Simulation summary

r²SCAN predicts that the (110) face of SiO<sub>2</sub> [I-4, tetragonal] (6.3 Å film) has a theoretical band gap of 3.97 eV. In experiments on bulk SiO2 (amorphous, fused silica), the band gap is 9.0 eV (298 K).